Calculated properties

BaPt₃Ag₂ [P6/mmm, #191] was studied in r2SCAN, where its first-neighbor distance r(Pt–Ag) equals 2.77 angstrom and its first-neighbor distance r(Ba–Ag) equals 3.22 angstrom.
Within r2SCAN, BiFeOTe₂ [P1, #1] is found to have a C24 of -2.9 GPa, a C25 of -2.5 GPa, a C26 of -6.2 GPa, a C34 of 2.1 GPa, a C35 of -4.3 GPa and a C36 of -7.5 GPa.